Crystal  System  Theory  Remark  Result
transition state of the gas-phase protolysis Ru(Me-amd)2(CO)2 + H2O2 → Ru(Me-amd)(OOH)(CO)2 + HMe-amd  singlet path; HMe-amd: N,N'-dimethylacetamidine, Me-amd: N,N'-dimethylacetamidinate  ωB97X-D3(BJ)  -  unsigned imaginary frequency νi 128 1/cm; Hirshfeld fragment charge (first reactant) 0.07 e
transition state of the gas-phase oxidative addition Rh(EtCp) + H2O → RhH(EtCp)(OH)  singlet path  ωB97X-D3(BJ)  -  unsigned imaginary frequency νi 1204 1/cm; Hirshfeld fragment charge (first reactant) 0.17 e
saddle point of the gas-phase Ta(CH3)3Cl2 + CH3C(O)OH → Ta(CH3C(O)O)(CH3)2Cl2 + CH4 protolysis step  singlet path  ωB97X-D3(BJ)  -  unsigned imaginary frequency νi 787 1/cm; Hirshfeld fragment charge (first reactant) -0.10 e
transition state for the gas-phase protolysis reaction WCl3F2 + HF → WCl2F3 + HCl  doublet path  ωB97X-D3(BJ)  -  unsigned imaginary frequency νi 613 1/cm; Hirshfeld fragment charge (first reactant) 0.05 e; net spin population on the first reactant fragment 0.97
transition state of the gas-phase protolysis Rh(C2H4)2(acac) + HBr → Rh(C2H4)2Br + Hacac  singlet path; Hacac: acetylacetone (enol), acac: acetylacetonate  ωB97X-D3(BJ)  -  unsigned imaginary frequency νi 516 1/cm; Hirshfeld fragment charge (first reactant) 0.25 e
transition state for the gas-phase protolysis reaction BClI2 + HI → BI3 + HCl  singlet path  ωB97X-D3(BJ)  -  unsigned imaginary frequency νi 964 1/cm; Hirshfeld fragment charge (first reactant) -0.17 e
first-order saddle point on the gas-phase ligand-exchange pathway from MoO2Cl2 + SiF4 to MoO2ClF + SiClF3  singlet path  ωB97X-D3(BJ)  -  unsigned imaginary frequency νi 43 1/cm; Hirshfeld fragment charge (first reactant) 0.19 e
saddle point for acidic hydrolysis of the Sc-O bond in ScF2(H2O)-OSc(OH)2(H2O), a cluster model of Sc2O3, by H3O⁺ in water  3 further explicit waters, etchant at 1 mol/L, hydrolysis; at this point: Sc-O breaks  B3LYP-D4/C-PCM  -  imag. freq. (abs. value) 84 1/cm
saddle point of the gas-phase Ti(CH3)Cl3 + (CH3)3CNH2 → Ti((CH3)3CNH)Cl3 + CH4 protolysis step  singlet path  ωB97X-D3(BJ)  -  unsigned imaginary frequency νi 1603 1/cm; Ti–H bond length (additional bond between the reactants) 1.91 Å; Ti-H MBO (additional reactant–reactant bond) 0.23; Hirshfeld fragment charge (first reactant) -0.17 e
first-order saddle point on the gas-phase ligand-exchange pathway from Ti(CH3)Br3 + Al(CH3)3 to Ti(CH3)2Br2 + Al(CH3)2Br  singlet path, step 1 of 2  ωB97X-D3(BJ)  -  unsigned imaginary frequency νi 76 1/cm; Hirshfeld fragment charge (first reactant) 0.19 e
transition state of the gas-phase protolysis Ni(dmap)2 + CH3OH → Ni(CH3O)(dmap) + Hdmap  singlet path; Hdmap: 1-dimethylamino-2-propanol, dmap: 1-dimethylamino-2-propoxide  ωB97X-V  spin-contaminated  unsigned imaginary frequency νi 380 1/cm; Hirshfeld fragment charge (first reactant) 0.17 e; unsigned net spin population on reactant 1's atoms 0.04
the transition state of the gas-phase ligand exchange Ru(Me-amd)2(CO)2 + BCl3 → Ru(Me-amd)Cl(CO)2 + BCl2N(C(CH3)(NCH3))(CH3)  singlet path, step 1 of 2; Me-amd: N,N'-dimethylacetamidinate  ωB97X-D3(BJ)  -  unsigned imaginary frequency νi 135 1/cm; Hirshfeld fragment charge (first reactant) 0.42 e
the transition state of the gas-phase protolysis TaBr5 + (CH3)3CNH2 → Ta((CH3)3CNH)Br4 + HBr  singlet path  ωB97X-D3(BJ)  -  unsigned imaginary frequency νi 369 1/cm; Hirshfeld fragment charge (first reactant) -0.04 e
the transition state of the gas-phase silylation Ru(CH2CHCH2)2(cod) + Si2H6 → Ru(CH2CHCH2)(SiH3)(cod) + SiH3CH2CHCH2  singlet path; cod: 1,5-cyclooctadiene  ωB97X-D3(BJ)  -  unsigned imaginary frequency νi 112 1/cm; Ru–Si bond length (additional bond between the reactants) 3.11 Å; Ru-Si MBO (additional reactant–reactant bond) 0.13; Hirshfeld fragment charge (first reactant) 0.14 e
transition state for the gas-phase protolysis reaction AlF3 + PH3 → Al(PH2)F2 + HF  singlet path  ωB97X-D3(BJ)  -  unsigned imaginary frequency νi 575 1/cm; Hirshfeld fragment charge (first reactant) -0.16 e
first-order saddle point on the gas-phase ligand-exchange pathway from PtCl2(CO)2 + SiF4 to PtClF(CO)2 + SiClF3  singlet path  ωB97X-D3(BJ)  -  unsigned imaginary frequency νi 121 1/cm; Hirshfeld fragment charge (first reactant) 0.37 e
first-order saddle point on the gas-phase ligand-exchange pathway from Ga(C2H5)3 + GeH4 to GaH(C2H5)2 + GeH3CH2CH3  singlet path  ωB97X-D3(BJ)  -  unsigned imaginary frequency νi 355 1/cm; Ga–Ge bond length (additional bond between the reactants) 2.68 Å; Ga-Ge MBO (additional reactant–reactant bond) 0.32; Hirshfeld fragment charge (first reactant) 0.01 e
transition state of the gas-phase ligand exchange Ni(Me-amd)2 + AlH3 → NiH(Me-amd) + AlH2(Me-amd)  singlet path, step 1 of 2; Me-amd: N,N'-dimethylacetamidinate  ωB97X-D3(BJ)  spin-contaminated  unsigned imaginary frequency νi 62 1/cm; Ni–Al bond length (additional bond between the reactants) 2.63 Å; Ni-Al MBO (additional reactant–reactant bond) 0.20; Hirshfeld fragment charge (first reactant) 0.23 e; unsigned net spin population on reactant 1's atoms 0.05
transition state of the gas-phase oxygen transfer Ir(C2H4)(acac) + N2O → IrO(C2H4)(acac) + N2  triplet path; acac: acetylacetonate  ωB97X-D3(BJ)  -  unsigned imaginary frequency νi 586 1/cm; Ir–N bond length (additional bond between the reactants) 2.07 Å; Ir-N MBO (additional reactant–reactant bond) 0.52; Hirshfeld fragment charge (first reactant) 0.26 e; net spin population on the first reactant fragment 0.89
the second transition state in the aqueous cleavage of the Ti-O bond of Ti(OH)2F-OTi(OH)3 (a cluster model of TiO2) by H2O2 (keeping its O-O bond)  3 further explicit waters, etchant at 1 mol/L, a path on which the metal first binds the new group; at this point: H transfer  B3LYP-D4/C-PCM  -  imag. freq. (abs. value) 330 1/cm
the transition state of the gas-phase oxidative addition Rh(MeCp) + CH3OH → RhH(CH3O)(MeCp)  singlet path  ωB97X-D3(BJ)  -  unsigned imaginary frequency νi 1284 1/cm; Rh–C bond length (additional bond between the reactants) 2.33 Å; Rh-C MBO (additional reactant–reactant bond) 0.23; Rh–H bond length (additional bond between the reactants) 1.88 Å; Rh-H MBO (additional reactant–reactant bond) 0.22; Hirshfeld fragment charge (first reactant) 0.11 e
gas-phase insertion transition state [Si(CH3)4···SiCl2]‡ leading to CH3Si(CH3)2SiCl2CH3  singlet path  ωB97X-D3(BJ)  -  unsigned imaginary frequency νi 366 1/cm; Hirshfeld fragment charge (first reactant) 0.16 e
transition state of the oxygen-transfer reaction RhCl(PF3)2 + N2O → RhOCl(PF3)2 + N2 in the gas phase  triplet path  ωB97X-D3(BJ)  -  unsigned imaginary frequency νi 659 1/cm; Hirshfeld fragment charge (first reactant) 0.14 e; net spin population on the first reactant fragment 1.57